hexagonal Pd2Ge by DFT-PBEsol => crystal density 10.73 g/cm³, average nearest-neighbor distance ⟨d_NN⟩ 2.519 Å, a 6.670 Å, lattice parameter c 3.439 Å, mean interatomic distance between germanium and its 9 nearest neighbouring atoms 2.582 Å; vs measured: density 10.69 g/cm³ (Fe2P type, X-ray density), a = 6.712, c = 3.408 Å (Fe2P type)
W2CoNi (space group Pmmm), (110) surface, 8.6 Å film by DFT-PBEsol => E_surf 2.99 J/m^2
ordered Hf0.5Ti0.5O2 (010) surface (space group P2_1/m), 7.3-Å-thick slab by DFT-PBEsol => ionization energy 7.40 eV
HfWN (space group P31m), neutral Hf interstitial, 27-atom cell by DFT (LDA) => greatest distance moved by any host atom 2.328 Å
Al2NP (11-20) surface (space group P3m1), 5.2-Å-thick slab by DFT-HSE06 => ionization energy 5.90 eV
Li2ZrMoO6 (space group R-3), (11-20) surface, 5.1 Å film by HSE06@PBE => EA 2.82 eV
ordered Ge0.5Sn0.5O2 (100) surface (space group Cmmm), 9.8-Å-thick slab by DFT (LDA) => ionization energy 7.90 eV
fcc metallic lithium (110) surface, 7.6-Å-thick slab by DFT (LDA) => calculated band gap 0.00 eV; vs measured: bulk Li (phase not stated): band gap 0 eV (a metal, no gap)
indium gallium aluminum nitride (In2GaAl3N6) (space group P31m), (10-10) surface, 9.9-Å-thick slab by DFT-PBE => average nearest-neighbor distance ⟨d_NN⟩ 1.918 Å, distance between the top and bottom atomic planes of the slab 8.313 Å, min. internuclear distance 1.818 Å
3C-carborundum (110) surface, 10.9 Å layer with hydrogen surface passivation by DFT-PBE => calculated band gap 1.82 eV; vs measured: bulk SiC (β (cubic, 3C), F-43m): band gap 2.3 eV
ordered In0.5Ga0.5Se0.75Te0.25 (space group P3m1), neutral Te interstitial, calculated in a cell of 32 atoms by PBE+D3(BJ) => greatest distance moved by any host atom 2.608 Å
elemental bismuth-I (0001) surface, 15.5-Å-thick slab by DFT-PBEsol => workfunction 4.13 eV; vs measured: Bi (R-3m): work function 4.4 eV (average of many determinations)
Na2MgPb (space group P63/mmc) by DFT-r2SCAN => calculated energy gap between occupied and unoccupied states 0.000 eV
ordered Cd0.6Hg0.2Mg0.1Zn0.1Se (space group P1) by DFT-PBE => m_h* (harmonic average over directions) 0.137 mₑ
cubic strontium hafnium oxide (space group Pm-3m) by PBE+U => bulk modulus B_0 164 GPa
Cr3AlO4Cl4 (space group Amm2), 2D sheet, thickness of 2 layers by DFT-r2SCAN => calculated band gap 1.65 eV
intermetallic Pt3Au2Cu, thin film exposing the (100) face, about 9 Å thick, orientation given in the ordered crystal's axes, with nickel in place of the outermost gold by DFT-PBEsol => net spin moment 0.23 μ_B/atom
GaSb (space group P3m1), neutral Ga vacancy, 36-atom cell by DFT-PBEsol => calculated energy gap between occupied and unoccupied states 0.000 eV
Pb2ZrTiO6 (space group Amm2), (010) surface, 8.0 Å film by DFT-PBE => average nearest-neighbor distance ⟨d_NN⟩ 2.024 Å, distance between the top and bottom atomic planes of the slab 7.830 Å, min. internuclear distance 1.752 Å
rutile germanium oxide (space group P4_2/mnm), substitutional B on the Ge site, substituted fraction x = 1/8 by MACE-MPA-0+D3(BJ) (machine-learned potential) => substitutional energy 1.46 eV
ordered InP0.8As0.2 (100) surface (space group Imm2), 4.2-Å-thick slab by DFT-PBE => EA 3.57 eV
niobium(IV) oxide (110) surface (space group I4_1/a), 3.4-Å-thick slab by PET-MAD-S 1.6+D3(BJ) (machine-learned potential) => E_surf 1.66 J/m^2
ordered W0.6Mo0.4N (space group Cm) by SCAN => DOS within ~0.4 eV of E_F 0.511 states/eV per atom
scandium gallium aluminum oxide (ScGa2AlO6) (space group R3) by r2SCAN+rVV10 => calculated band gap 4.09 eV
ordered AlAs0.5P0.5 (space group P-4m2), neutral Al on the As site, calculated in a cell of 32 atoms by DFT-PBE (remark: doubtful: the moment doesn't fit the electron count, so bands are partly filled on this k-mesh) => net spin magnetic moment per cell 1.81 μ_B, maximum atom-resolved spin moment 0.177 μ_B
In2AlSb3 (space group P3m1), (11-20) surface, 4.5 Å film by PET-OMat-S (machine-learned potential) => E_surf 0.33 J/m^2
orthorhombic yttrium orthochromite (100) surface, 11.1-Å-thick slab by RPBE (remark: not the ground state) => ionization energy 3.74 eV
wurtzite Si0.5Ge0.5, neutral Ge on the Si site, Ge-rich limit, 36-atom supercell by DFT-PBE => energy of formation 0.06 eV
beta-InSe (space group P63/mmc), Pb substituting for In, 6.25% Pb by HSEsol (remark: doubtful: the step to a band edge, which was taken from another method's bands, may not hold here) => calculated energy gap between occupied and unoccupied states 0.000 eV
In4PAs2Sb (space group Cmmm), neutral P interstitial, 32-atom cell, from the pure elements by DFT-r2SCAN (remark: doubtful: it includes the strain energy of another functional's geometry) => energy of formation 1.14 eV
thortveitite-type indium digermanate, substitutional Pb on the In site, substituted fraction x = 1/6 by PET-OMat-S (machine-learned potential) => substitutional energy 1.84 eV
In2Ga2Al2SbAs5 (space group C2) by HSE06@PBE => calculated band gap 0.96 eV